Calculated properties

We ran PBE+D3(BJ) on HfSeS [P-3m1] (-1.5% biaxial strain in the (0001) plane) and found that its E(ε) − E(0) is 4.753 meV per atom and its ⟨σ$_∥$⟩ (tension positive) is -2.160 GPa. When Nb3Mo3Co7 [R3m] (+1% uniaxial strain along [0001]) is calculated with MACE-MPA-0 (machine-learned potential), the E(ε) − E(0) is 1.081 meV per atom and the stress along the uniaxial loading direction (positive for tension) is 2.635 GPa. When ordered In$_{0.5}$Ga$_{0.5}$N [P-4m2] (-2% uniaxial strain along [100]) is calculated with PBE+D3(BJ), the E(ε) − E(0) is 3.494 meV per atom and the stress along the uniaxial loading direction (positive for tension) is -4.125 GPa. We ran PBE on Li$_2$Co$_3$NbO$_8$ [P6$_3$mc] (+1.2% uniaxial strain along [11-20]) and found that its E(ε) − E(0) is 0.813 meV per atom and its stress along the uniaxial loading direction (positive for tension) is 2.431 GPa. We ran PBEsol on ordered CdSe$_{0.2}$Te$_{0.8}$ [R3m] (+0.8% biaxial strain in the (0001) plane) and found that its E(ε) − E(0) is 0.763 meV per atom and its ⟨σ$_∥$⟩ (tension positive) is 0.582 GPa. We ran GFN1-xTB (tight binding) on W$_3$S$_5$Se [Cm] (+3% biaxial strain in the (001) plane, other dimensions held) and found that its E(ε) − E(0) is 21.93 meV per atom and its ⟨σ$_∥$⟩ (tension positive) is 6.407 GPa. We ran PBEsol on In3PSb2 [Imm2] (+0.75% uniaxial strain along [100]) and found that its E(ε) − E(0) is 0.343 meV per atom and its stress along the uniaxial loading direction (positive for tension) is 0.472 GPa. We ran SevenNet-0 (machine-learned potential) on MoCoCu$_2$ [Amm2] (+1% uniaxial strain along [100]) and found that its E(ε) − E(0) is 0.751 meV per atom and its stress along the uniaxial loading direction (positive for tension) is 1.898 GPa. We ran LDA on In$_3$AlP$_2$As$_2$ [Cm] (+3% biaxial strain in the (100) plane) and found that its E(ε) − E(0) is 18.96 meV per atom and its ⟨σ$_∥$⟩ (tension positive) is 3.909 GPa. We ran MEAM (force field) on MnFeNi$_6$ [P4/mmm] (+1.5% biaxial strain in the (001) plane) and found that its E(ε) − E(0) is 3.688 meV per atom and its ⟨σ$_∥$⟩ (tension positive) is 3.413 GPa. We ran CHGNet 0.3.0 (machine-learned potential) on GeSi$_2$O$_6$ [C2] (-4.5% biaxial strain in the (001) plane, other dimensions held) and found that its E(ε) − E(0) is 12.85 meV per atom and its ⟨σ$_∥$⟩ (tension positive) is -3.364 GPa. When Zr$_2$Nb$_3$C$_2$N$_3$ [R3m] (+2% biaxial strain in the (11-20) plane, other dimensions held) is calculated with PET-OMat-S (machine-learned potential), the E(ε) − E(0) is 16.53 meV per atom and the ⟨σ$_∥$⟩ (tension positive) is 10.79 GPa. We ran RPBE on Na$_6$PBi [P-6m2] (+1.5% biaxial strain in the (0001) plane) and found that its E(ε) − E(0) is 1.875 meV per atom and its ⟨σ$_∥$⟩ (tension positive) is 0.688 GPa. We ran rigid-ion Morse (force field) on MgZnO2 [P3m1] (-1.5% biaxial strain in the (11-20) plane) and found that its E(ε) − E(0) is 1.979 meV per atom and its ⟨σ$_∥$⟩ (tension positive) is -1.683 GPa. When ZrSnS3Se [P3m1] (+0.75% biaxial strain in the (0001) plane) is calculated with PET-MAD-S 1.6+D3(BJ) (machine-learned potential), the E(ε) − E(0) is 1.219 meV per atom and the ⟨σ$_∥$⟩ (tension positive) is 1.098 GPa. When PbCdSeTe [R3m] (+0.8% uniaxial strain along [0001]) is calculated with PET-OMat-S (machine-learned potential), the E(ε) − E(0) is 0.217 meV per atom and the stress along the uniaxial loading direction (positive for tension) is 0.292 GPa.